DFT results

HfO2, recoiling Hf atom, monoclinic baddeleyite structure, axes a < b < c, β = 99°, bonded to 7 O, 192-atom cell at 0 K, kicked about 3° off [001], 31° from pointing at a bonded neighbour, on a line that passes 1.1 Å from the O atom 1.8 Å ahead / r2SCAN molecular dynamics (remark: this method missed its lab check in oxides; from the kinematics of one head-on collision with a free atom) / minimum Xe ion energy to give the threshold recoil (for any lasting damage) 38.3 eV / minimum electron energy to give the threshold recoil (for any lasting damage) 1320 keV